Computed values

Compound & System & Functional & Remark & Nuclear quadrupole coupling constant C_Q of ⁶⁷Zn [MHz] \\
\hline
low-density a-InGaZnO$_{4}$ (ρ = 5.24 g/cm³) & Zn atom (bonded to 4 O at 1.90 to 2.06 Å), pristine structure from quench run 2 & LAK on r²SCAN geometries & such values missed their lab check; a learned potential made the glass & -20.2 \\